At the PBEsol level, orthorhombic RhNiPt₂Al₄ (space group Imm2, No. 44) (-0.8% uniaxial strain along [010]) shows a volume of 13.4 A^3/atom.
According to PBEsol, trigonal CaMgCd₂Al₂ (space group P3̄m1, No. 164) has a volume of 21.7 A^3/atom.
According to HISS, Ni3Sb2 (space group Ibam) (+1% biaxial strain in the (001) plane) has a volume of 15.4 A^3/atom.
According to PBEsol, hexagonal RaIrPdSe₆ (space group P6̄m2, No. 187) has a volume of 26.5 A^3/atom.
At the HSE06+D3 level, ScTeCl (space group Pmmn) shows a volume of 29.1 A^3/atom.
At the HSE06 level, rhombohedral Ag₃TaSSe₃ (space group R3m, No. 160) (-2% biaxial strain in the (11-20) plane) shows a volume of 29.9 A^3/atom.
At the PBEsol level, trigonal Ag₈CuIn₃ (space group P3m1, No. 156) shows a volume of 18.1 A^3/atom.
According to PBEsol, Cd4Cu2S5O (space group C2/m) (at 2.5 GPa) has a volume of 17.2 A^3/atom.
At the PBEsol level, orthorhombic Ni₄AgCu (space group Amm2, No. 38) shows a volume of 11.6 A^3/atom.
According to r2SCAN, tetragonal MoNi₄Cu (space group I422, No. 97) has a volume of 12.4 A^3/atom.
At the PBEsol level, Sr2ScTaO6 (space group P4/mmm) (+1% uniaxial strain along [001]) shows a volume of 13.2 A^3/atom.
At the HSE06 level, orthorhombic ordered Mg₀.₂₅Zn₀.₂₅Hg₀.₅Se₀.₂₅Te₀.₇₅ (space group Pmm2, No. 25) shows a volume of 31.5 A^3/atom.